Q: What does GGA-PBE give for a (10-10)-oriented trigonal GaInSc2O6 surface in P-3m1 (5.8-Å-thick slab)?
A: The electron affinity is 4.36 eV.

Task: estimate the HSE06@PBE result for a (010)-oriented monoclinic Ga3AlAs4 surface in Cm (7.9-Å-thick slab).
Answer: electron affinity 3.56 eV

Task: estimate the DFT-LDA result for orthorhombic Sn2In2Au in Fmm2.
Answer: calculated band gap 0.00 eV

Task: estimate the GGA-PBEsol result for rhombohedral manganese monoselenide in R-3m.
Answer: lattice parameter along the a axis 3.750 Å and lattice parameter c 9.146 Å

Task: estimate the GGA-PBEsol result for orthorhombic Al2CuAg in Pmmm.
Answer: formation energy per atom -0.09 eV per atom

Task: estimate the r²SCAN result for neutral V_Ni (site 2 of 2) in orthorhombic Ni3CoSi8 in Cmmm (24-atom simulation cell, with respect to the elemental phases).
Answer: defect formation energy 2.95 eV

Q: What does DFT-LDA give for a two-dimensional crystal of trigonal zirconium disulphide in P-3m1 (2 ML)?
A: The cleaving energy is 0.22 J/m2.

Q: What does HSE give for the (11-20) surface of Sn3SiGeC3 in R3m (3.6 Å film)?
A: The ionization energy is 4.60 eV.